Simulation summary

Compound  Space group  Case  Method  Remark  Result
bare W(110)  -  inhibitor layer of butyl(dimethylamino)dimethylsilane (bound by SiMe2(nBu)(NMe2) → SiC8H20N* + ½ H2), 1.48 nm² cell  r2SCAN+rVV10  this method missed its lab check on layers' densities and losses  saturation density of molecules, until sites are exhausted or further molecules bind over 1.5 eV more weakly than the first 2.0 molecules per nm²
F at an interstitial site in amorphous In-Ga-Zn oxide (In:Ga:Zn = 2:3:1 at. ratio)  -  fluoride site at q = -1, bond lengths F–Ga 2.08 Å and F–In 2.12 Å, E_F at the CBM, referenced to ½F₂  HSE  a learned potential made the glass; not checked against measurements; one site in one model  E_f (q = -1) -3.50 eV
gaseous MoOBr4  -  name: tetrabromooxomolybdenum  ωB97M-V//ωB97X-D3(BJ)  -  Mo(4d) character of the attached electron's orbital at the anion's equilibrium geometry 66 %; Br(4p) character of the attached electron's orbital at the anion's equilibrium geometry 32 %; r_rms of the extra electron's orbital in the relaxed anion 1.8 angstrom
corundum (aluminum(III) oxide)  -  substitutional Fe impurity at the Al site (FeAl), charge -1, spin 2, about C1 symmetry, nucleus: O with 3 Al at 1.80 to 1.92 Å and 1 Fe at 2.00 Å, 2.0 Å from the atom with the most spin  DD-PBE0 on HSE06 geometries  -  isotropic ¹⁷O HFCC -9.17 MHz; anisotropic part b of the ¹⁷O hyperfine interaction (A∥ = a_iso + 2b) -1.94 MHz; ¹⁷O C_Q 1.98 MHz; Voronoi atomic spin population ρ 0.045 electrons
amorphous InGaZnO4 of low density (4.75 g/cm³)  -  In atom (bonded to 6 O at 2.10 to 2.31 Å), defect-free, quenched sample 6  LAK on r2SCAN geometries  such values missed their lab check, which had only other elements; a learned potential made the glass  ¹¹⁵In quadrupolar coupling constant C_Q -226 MHz
a-InGaO (In:Ga = 1:1)  -  Ga atom (bonded to 5 O at 1.87 to 2.06 Å), pristine, quenched model 1  LAK on r2SCAN geometries  such values missed their lab check; a learned potential made the glass  ⁷¹Ga quadrupole coupling constant (C_Q) 14.0 MHz
anatase titanium(IV) oxide  -  H-Y pair (Hᵢ–Y_Ti), charge 0, atom: O with 1 H at 0.97 Å, 2 Ti at 2.15 to 2.16 Å and 1 Y at 2.29 Å, 1.0 Å from the defect  HSE06 ΔSCF on r2SCAN geometries  such values missed their lab check  ΔE_B(O 1s) relative to the perfect crystal 1.48 eV
polar Pca2₁ phase of Hf₀.₅Zr₀.₅O₂ with 3.12 cat.% Ga and F on 1.56% of anion sites  -  stress-free boundary conditions, one quasirandom Zr₁₆Hf₁₅GaO₆₃F simulation cell, whole-cell polarization switching that swaps polar and spacer layers  DFT-LDA  not checked against measurements; the band's highest image may be no saddle; another path to the same state is lower  ferroelectric switching energy barrier 136.7 meV per formula unit
O₂ interstitial in amorphous In-Zn oxide with a cation ratio of In:Zn = 1:1  -  at a site beside a void where it rests at charge 0 as a triplet O2 molecule, with O bonded to In at 2.39 Å, and O bonded to In at 2.64 Å  r²SCAN  a learned potential made the glass; not checked against measurements, and a related check on crystals missed; one site in one model  (2-/0) charge transition level below the CBM 0.28 eV; (1-/0) charge transition level below the CBM 0.43 eV; (2-/1-) charge transition level below the CBM 0.14 eV
gas-phase dissociation RuCp(allyl) → Ru(allyl) + Cp  -  -  PBE0-D3(BJ)//ωB97X-D3(BJ)  not checked against measurements  BDE at 0 K 4.28 eV
m-hafnium(IV) oxide  -  substitutional P impurity at the Hf site (PHf), charge state +1  r²SCAN  -  Q_O (Bader, single atom at r = 3.4 Å from the defect centre) -1.29 e; mean Bader charge on 3 Hf atoms at 3.5 Å from the defect centre 2.65 e; mean Bader charge on 2 O atoms at 3.5 Å from the defect centre -1.29 e; Q_Hf (Bader, single atom at r = 4.0 Å from the defect centre) 2.61 e
one Co adatom on 0.25 ML S/Ru(0001)  -  -  r2SCAN+rVV10  the added element's arrangement is assumed  adatom–S bond length (shortest) at the most stable site 2.20 angstrom; vertical adatom height in the most favourable adsorption site, referenced to the clean surface's outermost atom 0.30 angstrom; Bader charge at the preferred adsorption site 0.60 e; unsigned Hirshfeld spin moment of the adatom in its ground-state adsorption site 1.97 μ_B
hydrogen-terminated silicon (111) with one hydrogen atom on every surface atom  -  band of the scissor of CH2 bonded to C and N (mixed with the antisymmetric deformation of CH3 bonded to C; 2 modes per cell) at the reacting site after the step Si-H* + Hf(NEtMe)4 → Si-Hf(NEtMe)3* + HNEtMe, 1.2 nm² supercell  GGA-PBEsol  not checked against measurements; the product may have lower forms; rough, from few k-points  infrared intensity per cell, sum of the two in-plane polarizations 0.6 km/mol
monoclinic (P21/c) ZrO2 with Sc on 6.25% of the cation sites and compensating vacancies on 1.56% of the O sites  -  clamped to the polar phase's (001) plane at +2% biaxial strain, in its own lowest orientation, one quasi-random Zr30Sc2O63 cell  r2SCAN+rVV10  -  cell volume normalised by the number of cation sites 35.19 Å3; (σ_xx + σ_yy)/2 with z along the plane normal, tensile positive 0.1 GPa
gas-phase abstraction Si(CH3)3(N(CH3)2) + OH → Si(CH3)3(N(CH2)(CH3)) + H2O  -  -  PW6B95-D3(BJ)//ωB97X-D3(BJ)  -  enthalpy of reaction at 298 K -114.8 kJ mol⁻¹
gas-phase reaction e + TaO(OH)₂ → Ta(OH)₂ + O⁺ + 2e  -  -  B2GP-PLYP-D3(BJ)//ωB97X-D3(BJ)  not checked against measurements; a ground state's spin is unsure; spin-contaminated  thermochemical threshold at 0 K 21.62 eV
wurtzite GaN with Zn on 4.17% of the cation sites and Zr on 4.17% of the cation sites  -  stress-free, one quasi-random Ga44Zn2Zr2N48 cell, single domain  GGA-PBEsol  not checked against measurements  piezoelectric stress coefficient e33 0.87 C/m2; piezoelectric stress coefficient e31 -0.44 C/m2; piezoelectric stress coefficient e15 -0.29 C/m2; effective thin-film piezoelectric coefficient e31,f -0.69 C/m2
wurtzite GaN:Sc with 25% cation substitution and Sc columns running along the c axis  -  Ga₃₆Sc₁₂N₄₈ cell at zero stress, uniform ferroelectric switching through the h-BN-like structure  r2SCAN+rVV10  this method missed its lab check; real films switch at far lower fields  E_c,int from the path's maximum slope, forward direction 29.0 MV/cm; ideal coercive field from the steepest point of the switching energy profile, backward 29.1 MV/cm
NH₂/NH-terminated amorphous Si₃N₄ (4.3 NH₂/nm², 4.3 NH/nm²)  -  RuO4 adsorbed on a full inhibitor layer of 2,2,6,6-tetramethyl-3,5-heptanedione (enol) (bound by Hthd + NH2* → C11H19O2* + NH3; 1.7 per nm²), 1.16 nm² surface unit cell  transition-state theory on rev-vdW-DF2//r2SCAN+rVV10  not checked against measurements; its electronic state is in doubt; one patch of a glass that a learned potential made; the slab has a lower form; with estimated vibrations  Arrhenius activation energy for molecular desorption (250 °C) 0.38 eV; common logarithm of k_des in s⁻¹ for the molecularly adsorbed species leaving intact at 150 °C 10.8; common logarithm of k_des in s⁻¹ for the molecularly adsorbed species leaving intact at 250 °C 11.7; common logarithm of k_des in s⁻¹ for the molecularly adsorbed species leaving intact at 350 °C 12.3
MoP  P-6m2  free-standing 1.12 nm thick (10-10) film, 8 atomic layers, unlike faces with the top one P-terminated, with 9.7 F atoms/nm² adsorbed in an ordered layer on the top face, 300 K, current along [0001]  PBEsol on rescaled r2SCAN geometries  not checked against measurements  ballistic conductance per unit width G/W 7.67 G₀/nm; ballistic electrical conductance divided by cross-section area 0.534 ×10¹⁵ S/m²; ballistic conductance per area normalized to the bulk value 0.704; ratio of electrical conductivity to that of the bulk for a common constant relaxation time 0.413; ballistic conductance relative to the clean film along the same crystal direction 0.870
AlB2-type tantalum diboride  P6/mmm  -  r²SCAN  not checked against measurements  EPC constant λ 1.10; transport e-ph coupling strength in the a direction, λ_tr,a 1.03; c-axis transport electron–phonon coupling constant 1.10; logarithmically averaged phonon energy ħω_log 19.7 meV
pseudomorphic Ru/TaC(100) with a clean substrate surface  -  -  r2SCAN+rVV10  -  biaxial misfit strain relative to bcc (100) at equal atomic volume (tensile positive) 5.3 %
bare Cu(111)  -  inhibitor layer of thiophene (bound by thiophene → C4H3S* + ½ H2), 1.48 nm² cell  optB88-vdW//r2SCAN+rVV10  r2SCAN+rVV10 missed its lab check on layers' densities and losses; the full layer is unfavourable at 200 °C and 100 Pa  reaction energy per newly adsorbed molecule as the surface density rises from 4 to 4.7 molecules/nm² 0.03 eV; reaction energy per newly adsorbed molecule as the surface density rises from 4.7 to 5.4 molecules/nm² 1.27 eV
cubic BAs  F-43m  interstitial Cu, charge +1  HSE  -  separation between the copper atom and each of its 4 nearest boron atoms 2.13 angstrom; Cu–B bond-stretching stiffness for each of the 4 B atoms closest to Cu 4.2 eV/Å²; separation between the copper atom and each of its 6 nearest arsenic atoms 2.47 angstrom; Cu–As bond-stretching stiffness for each of the 6 As atoms closest to Cu 3.9 eV/Å²
Ta single atom + V_S(top) + V_S(bottom), nearest pair, in free-standing 1T-PtS₂ monolayer  -  -  rev-vdW-DF2 on r2SCAN+rVV10 geometries  the same calculation in r2SCAN+rVV10 missed its lab check; may not be converged; the empty opening is metastable  energy at the penetration transition state, referenced to the free atom -6.61 eV
AlHCl* → AlH* + Cl* on Mo(110)  -  -  rev-vdW-DF2  this method puts whole depositions too far uphill  ΔE of reaction with adsorbates at infinite separation -0.18 eV
bare Rh(111)  -  Ru atom (bonded to 7 C, and to 3 Rh of the surface) of intact adsorbed Ru(EtCp)2, coverage 1.01 per nm²  PBEsol ΔSCF on r2SCAN+rVV10 geometries  not checked against measurements; partly dissociated, with a bond stretched by over 18%; less sure for a transition metal in a compound  core-level Ru 3d5/2 binding-energy shift (relative to Ru bonded to 10 C in gaseous Ru(EtCp)2, after adding the adsorbate-free surface's work function) -0.28 eV
reaction Ti(CH3NCH2)(N(CH3)2)3* → Ti(N(CH3)2)3* + CH3NCH2* on Si-terminated TiSi(210) (axes b < c < a)  -  -  rev-vdW-DF2  the barrier may be too low, as DFT didn't follow the whole path  Ti–N distance in the transition state, breaking bond 3.08 angstrom; imaginary frequency of the transition state (magnitude, rigid slab) 90 cm-1; net QTAIM charge on the adsorbate in the transition state -0.42 e; ΔE_ZPE‡ for the forward reaction -0.03 eV
monoclinic zirconium(IV) oxide  -  zirconium–oxygen divacancy (VZr–VO), charge -3, spin 1/2, on the O site with 3 Zr at a mean 2.09 Å, about C1 symmetry, nucleus: Zr with 7 O at 2.06 to 2.28 Å, 3.39 Å from the atom with the most spin  r2SCAN on HSE06 geometries  hardly checked against measurements for such a metal; the orbital term is left out, and may be large; the isotropic part lacks core polarization; in a test radical the isotropic part was over 25% off the all-electron value  ⁹¹Zr dipolar hyperfine term T (A∥ = a_iso + 2T) 0.57 MHz
Ti(HN(CH₃)₂)(NH) surface species on the N/Ti-terminated (100) facet of TiN  -  -  r2SCAN+rVV10//rev-vdW-DF2  the same calculation in rev-vdW-DF2 missed its lab check  energy of formation from Ti(s), CH₄(g), NH₃(g) and H₂(g) 1.25 eV
wurtzite GaN(0001) thin film sandwiched between NiAl(110) electrodes under short-circuit conditions  -  8-cation-layer film, NiAl electrodes (CsCl structure) strained to the film's lattice, monodomain, sharp interfaces  LDA on r2SCAN+rVV10 geometries  the same calculation in r2SCAN+rVV10 missed its lab check; a band edge is near the Fermi level in r2SCAN+rVV10, so carriers may spill into the film; includes any change in the interface's bonding  electron barrier change ΔΦ_n upon polarization switching (away from the electrode minus toward it) -0.76 eV
Si(110)/SiO₂/HfO₂ stack  -  interstitial H (charge +1; 1.5 Å into the amorphous SiO2 from the SiO2/HfO2 interface nearest the channel's lower face; nearest its centre are H at 0.0 Å, O at 1.0 Å and Si at 2.2 Å) in a stack  PBEsol on HSE06 geometries  atoms' shifts narrowly missed their lab check; one small model of the interface  defect-induced initial-state Si 2p core-level shift for one atom 3.0 Å from the defect center 0.54 eV; defect-induced initial-state O 1s core-level shift for one atom 3.0 Å from the defect center 0.60 eV; defect-induced initial-state O 1s core-level shift for one atom 3.2 Å from the defect center 0.28 eV; defect-induced initial-state Hf 4f core-level shift for one atom 3.4 Å from the defect center 0.38 eV; defect-induced initial-state O 1s core-level shift for one atom 3.4 Å from the defect center 0.82 eV; defect-induced initial-state O 1s core-level shift for one atom 3.5 Å from the defect center 0.31 eV